Calculated properties

r2SCAN meta-GGA run on aluminium arsenide (AlAs), Zn diffusing interstitially, 2+ charge state finished: 3D migration barrier = 0.59 eV
HSE06 hybrid DFT run on ZrSiO4 (I41/amd), F migration by the vacancy mechanism, zircon-type, on O's site, paired with a vacancy of O, charge +3 (remark: The r2SCAN search in 324 sites also met a path whose top is at only about 2.3 eV) finished: 3D migration barrier = 3.16 eV, energy at the top of the highest solute-atom jump = 3.16 eV
RPA+ on HSE06's orbitals run on elemental silicon (Si), vanadium diffusing interstitially, neutral charge state, unpaired electrons: 1 (remark: If the spin changes on the way, to 5 unpaired electrons, the barrier in r2SCAN could be as low as 1.18 eV; In HSE06 the form with 5 unpaired electrons is 0.09 eV lower, and its own barrier is 1.00 eV; If the spin changes on the way, to 3 unpaired electrons, the barrier in r2SCAN could be as low as 1.38 eV; If the spin changes on the way, to 3 unpaired electrons, the barrier in HSE06 could be as low as 1.12 eV) finished: 3D migration barrier = 1.77 eV
RPA+ on r2SCAN's orbitals run on ZrO2, H migration by the interstitial mechanism, monoclinic, charge -1 (remark: this method missed its lab check) finished: E_mig (within the (1 0 0) plane) = 1.52 eV
HSE06 hybrid DFT run on zincblende boron monoarsenide, Sn diffusing interstitially, neutral charge state (remark: this method missed its lab check) finished: 3D migration barrier = 2.85 eV
HSE06 hybrid DFT run on bixbyite yttrium sesquioxide, S diffusing interstitially, 2- charge state (remark: In r2SCAN a form with the displaced host atom further from the guest, or the host further rearranged, lies up to 1.1 eV below the lowest compact form; this method missed its lab check) finished: 3D migration barrier = 1.63 eV
r2SCAN on a learned potential's paths run on GaRu5Nb2B2 (P4/mbm, no. 127), B vacancy (V_B) diffusion, path: the easiest finished: activation energy for migration = 3.59 eV
HSE06 hybrid DFT run on β-gallium sesquioxide, Fe diffusing interstitially, 3+ charge state, unpaired electrons: 5 (remark: this method missed its lab check) finished: energy barrier to migration along [0 1 0] = 0.66 eV
HSE06 hybrid DFT run on ZnO (P63mc), Ni migration by the interstitial mechanism, wurtzite, charge +2, unpaired electrons: 2 finished: E_mig within the (0 0 1) plane = 1.19 eV
HSE06 hybrid DFT run on ordered ferroelectric hafnium zirconate, N diffusing interstitially, 3+ charge state (remark: this method missed its lab check) finished: energy barrier to migration along [1 -1 0] = 1.22 eV
r2SCAN meta-GGA run on zincblende zinc monosulfide, Mo diffusing interstitially, 3+ charge state, unpaired electrons: 3 (remark: this method missed its lab check) finished: 3D migration barrier = 1.27 eV
r2SCAN on a learned potential's paths run on In3Sr (P63/mmc, no. 194), In diffusing interstitially, path: the easiest finished: activation energy for migration = 0.08 eV
RPA+ on r2SCAN's orbitals run on bulk 2H-tungsten(IV) sulfide, F diffusing interstitially, 1- charge state (remark: r2SCAN's barrier changed by -0.12 eV from the smaller supercell to the larger, so it may not be converged in the cell's size; this method missed its lab check) finished: E_mig (within the (0 0 1) plane) = 1.34 eV
r2SCAN meta-GGA run on HfSiO4 (I41/amd), N migration by the vacancy mechanism, zircon-type, on O's site, paired with a vacancy of O, charge +1 (remark: In r2SCAN a form with the empty site further from the guest, or the host further rearranged, lies up to 0.4 eV below the lowest compact form) finished: migration energy (E_m) parallel to [1 0 0] = 2.16 eV, energy at the top of the highest solute-atom jump = 2.11 eV, upper-bound estimate of the three-dimensional migration energy barrier = 2.62 eV
r2SCAN meta-GGA run on bixbyite scandium sesquioxide (Ia-3, no. 206), Co diffusing interstitially, 1+ charge state, unpaired electrons: 2 finished: 3D migration barrier = 1.47 eV
r2SCAN meta-GGA run on ZrN (Fm-3m), He migration by the interstitial mechanism, rock-salt finished: 3D migration barrier = 1.05 eV
HSE06 hybrid DFT run on germanium (Ge), F diffusing interstitially, 1- charge state finished: 3D migration barrier = 0.66 eV
HSE06 hybrid DFT run on monoclinic hafnium(IV) oxide (P21/c, no. 14), C diffusing interstitially, 4+ charge state finished: migration energy (E_m) parallel to [0 0 1] = 0.74 eV
RPA+ on HSE06's orbitals run on AlN, Na migration by the interstitial mechanism, wurtzite, charge +1 (remark: r2SCAN's barrier changed by +0.40 eV from the smaller supercell to the larger, so it may not be converged in the cell's size; r2SCAN's value in the smaller cell, where this and the later corrections are taken, differs from the larger cell's by 0.42 eV; this method missed its lab check) finished: E_mig (within the (0 0 1) plane) = 1.57 eV
HSE06 hybrid DFT run on rutile titanium(IV) oxide (P42/mnm, no. 136), H diffusing interstitially, 1+ charge state (remark: The test that the top is a first-order saddle didn't settle) finished: migration energy (E_m) parallel to [0 0 1] = 0.72 eV
r2SCAN on a learned potential's paths run on vysotskite (palladium monosulfide) (P42/m, no. 84), Pd diffusing interstitially, ion charge: 2, path: the easiest finished: activation energy for migration = 0.63 eV
r2SCAN on a learned potential's paths run on pyrochlore lanthanum stannate, O vacancy (V_O) diffusion, ion charge: -2, path: the easiest finished: activation energy for migration = 0.74 eV
HSE06 hybrid DFT run on rutile germanium(IV) oxide (P42/mnm, no. 136), Hf diffusing interstitially, 2+ charge state (remark: At the lowest form or the saddle a carrier is only weakly bound, and spreads over much of the supercell) finished: E_mig within the (0 0 1) plane = 3.35 eV
HSE06 on a learned potential's paths run on chalcopyrite silver aluminum ditelluride, Ag diffusing interstitially, ion charge: 1, path: the easiest finished: activation energy for migration = 0.18 eV